Calculated properties

CdI2-type ZrTe2, +2% uniaxial strain along [11-20]
functional: r²SCAN+D3(BJ)
density of states within about 0.2 eV of the Fermi level: 0.198 states/eV per atom
mean Fermi velocity: 3.710 10⁵ m/s
energy relative to the unstrained cell: 2.560 meV/atom
uniaxial stress, positive in tension: 1.346 GPa

Tl2MoCl6 (space group Fm-3m)
functional: MS2
density of states within about 0.2 eV of the Fermi level: 0.635 states/eV per atom
spin polarisation near the Fermi level: 100 %
largest spin moment on one atom: 1.764 μB

TaSe2 (space group R-3m)
functional: HISS
density of states within about 0.2 eV of the Fermi level: 0.436 states/eV per atom
mean Fermi velocity: 6.226 10⁵ m/s

NiAu2Zn (space group P4/mmm)
functional: DFT (LDA)
density of states within about 0.2 eV of the Fermi level: 0.270 states/eV per atom
mean Fermi velocity: 5.330 10⁵ m/s

VB4 (space group Immm)
functional: DFT-PBEsol
density of states within about 0.2 eV of the Fermi level: 0.310 states/eV per atom
shear modulus (Hill average): 245.0 GPa
Young's modulus (Hill average): 563.4 GPa
Poisson's ratio (Hill average): 0.150
longitudinal speed of sound in a polycrystal: 12.11 km/s
transverse speed of sound in a polycrystal: 7.774 km/s

CoPdSi (space group F-43m), on the lattice of IrPdSi
functional: DFT-HSE06
density of states within about 0.2 eV of the Fermi level: 0.435 states/eV per atom
spin polarisation near the Fermi level: -11.47 %
largest spin moment on one atom: 1.778 μB

BaIrNiAu (space group R3m), on the lattice of BaIrNiCu
functional: DFT-PBEsol
density of states within about 0.2 eV of the Fermi level: 0.640 states/eV per atom
mean Fermi velocity: 3.026 10⁵ m/s
Drude plasma energy (mean over directions): 3.088 eV
Drude plasma energy (in the basal plane): 3.471 eV
Drude plasma energy (along c): 2.124 eV
resistivity times mean free path, ρλ (mean over directions): 22.59 10⁻¹⁶ Ω m²

LaPt4Zn2 (space group I4/mmm), on the lattice of LaNi4Zn2
functional: rMS-RPBEl
density of states within about 0.2 eV of the Fermi level: 0.459 states/eV per atom

Ca2Cu3Sb (space group R-3m), on the lattice of Ca2Pd3Sb
functional: TM
density of states within about 0.2 eV of the Fermi level: 0.509 states/eV per atom

CoNi3Al2 (space group P2/m)
functional: DFT-r2SCAN
density of states within about 0.2 eV of the Fermi level: 0.519 states/eV per atom
spin polarisation near the Fermi level: -24.52 %
largest spin moment on one atom: 1.881 μB

ZrCuAg (space group I4mm), on the lattice of ZrPdAg
functional: DFT-HSE06
density of states within about 0.2 eV of the Fermi level: 0.257 states/eV per atom
mean Fermi velocity: 2.718 10⁵ m/s

WRu3Si4 (space group R3), +0.75% shear strain between [11-20] and [1-100]
functional: GAM
density of states within about 0.2 eV of the Fermi level: 0.534 states/eV per atom
energy relative to the unstrained cell: 0.356 meV/atom
shear stress: 1.156 GPa

Ti3WPt2 (space group P4/mmm)
functional: vdW-DF-cx
density of states within about 0.2 eV of the Fermi level: 0.936 states/eV per atom

Nb2AlN (space group P6_3/mmc)
functional: DFT-r2SCAN
density of states within about 0.2 eV of the Fermi level: 0.264 states/eV per atom

CaRu2GeAs (space group I4mm), +0.5% biaxial strain in the (100) plane
functional: optB88-vdW
density of states within about 0.2 eV of the Fermi level: 0.577 states/eV per atom
energy relative to the unstrained cell: 0.494 meV/atom
mean in-plane stress, positive in tension: 0.845 GPa

BaMgIn3 (space group I-4m2), -1% biaxial strain in the (001) plane
functional: DFT-HSE06
density of states within about 0.2 eV of the Fermi level: 0.258 states/eV per atom
energy relative to the unstrained cell: 1.447 meV/atom
mean in-plane stress, positive in tension: -0.828 GPa